## bixbyite In₂O₃ (No. 206), Mo-for-In substitution (MoIn), charge +2, spin 1/2, on the In site with 6 O at a mean 2.19 Å, about C2 symmetry, nucleus: In with 6 O at 2.16 to 2.31 Å, 3.82 Å from the atom with the most spin, mean of 2 alike
hybrid DFT (HSE06) results
C_Q(¹¹⁵In): 173 MHz
electric field gradient asymmetry parameter: 0.44
∫(ρ↑ − ρ↓) dV over the atom's Voronoi cell: 0.001 electrons